Simulation summary

Formula  Symmetry  Case  Functional  Result
Ca-Zn-Sn compound CaZnSn  Pnma, no. 62  (001)-oriented surface, 11.9 Å film  GGA-PBEsol  density of states within about 0.2 eV of the Fermi energy 0.299 states/eV per atom
Fe-Pt-Pd-Ni compound Fe5Pt2PdNi2  Pmmm, no. 47  -  r²SCAN  density of states within about 0.2 eV of the Fermi energy 0.565 states/eV per atom; spin polarisation near the Fermi level -53.14 %; highest spin magnetic moment among all atomic sites 3.128 Bohr magnetons